Simulation summary

HSE06 predicts that SbTeSe in C2/m has a calculated Eg^dir of 0.833 eV.
SOGGA predicts that AlAgCoTi(110) surface in P4mm, no. 99 (12.1 Å film) (remark: doubtful: it includes the strain energy of another functional's geometry) has a surface energy σ of 1.8 J m-2.